First-principles data

formula & symmetry & case & theory & result \\
\hline
La2Ti2O7 & P21 & La on Ti's site, site 2a at 0.47 0.09 0.38 & HSE06 hybrid DFT & ε(-1/+1) − Ev 1.66 eV; Ec − ε(-1/+1) 2.91 eV \\
stannite Cu2HgSnS4 & - & S monovacancy, at the chemical potential limit most favorable to the defect & r²SCAN with HSE06 band edges & formation energy at the VBM for charge state 0 0.83 eV; formation energy at the VBM for charge state -1 1.86 eV; formation energy at the VBM for charge state -2 2.82 eV \\